DFT results

## VPd<sub>2</sub>Au(11-20) [R3m, no. 160], film thickness 6.9 Å
DFT-r2SCAN results
work function: 4.55 eV

## SrPdAl<sub>3</sub>, (100) thin film, thickness ~13 Å, Sn replacing the outermost Al atoms
HISS results
work function: 4.03 eV

## Mg4Co [C2/c], (001) surface, 15.6 Å film
DFT-HSE06 results
remark: doubtful
work function: 3.33 eV

## NaLiNb<sub>2</sub>Se<sub>4</sub>(10-10) [P-3m1, no. 164], film thickness 9.1 Å
SOGGA results
work function: 4.22 eV

## HfTiCu(110) [P4/nmm, no. 129], film thickness 10.8 Å
DFT-r2SCAN results
work function: 3.95 eV

## Ta<sub>2</sub>W<sub>3</sub>S<sub>10</sub> [Cm, no. 8], isolated sheet, 1-layer
r2SCAN+D3(BJ) results
work function: 5.88 eV

## PdNiIn2 [Fm-3m], (110) surface, 9.0 Å film
DFT (LDA) results
work function: 4.79 eV

## MgScPt(001) [Pnma, no. 62], film thickness 4.1 Å
r2SCAN+SOC results
work function: 2.87 eV

## Mg<sub>2</sub>Rh<sub>2</sub>Si(100) [P4/mbm, no. 127], film thickness 9.1 Å
DFT-PBEsol results
work function: 3.75 eV

## Hf<sub>4</sub>RuRh<sub>3</sub>(100) [I4/mmm, no. 139], film thickness 9.0 Å
DFT-PBEsol results
work function: 4.19 eV

## CoPtZn2 [Fm-3m], (110) surface, 4.2 Å film
LDA+SOC results
work function: 4.87 eV

## NiAs-type titanium monoselenide(11-20), film thickness 8.4 Å
v2-sregTM results
work function: 3.90 eV